DFT results

With r2SCAN, we obtain for rhombohedral PdY₂Zn₁₆ [R3m] a calculated energy band gap of 0.00 eV.
With HSE06, we obtain for monoclinic LiNa₃S₆Sb₂ [C2/m] a calculated energy band gap of 0.00 eV.
Calculations on La2InGaSe5 [Cmc21] with HSE06 yield a calculated energy band gap of 0.91 eV.
Calculations on cubic B₁₄Cl₂Li₁₀O₂₅ [F23] with HSE06 yield a calculated energy band gap of 8.30 eV.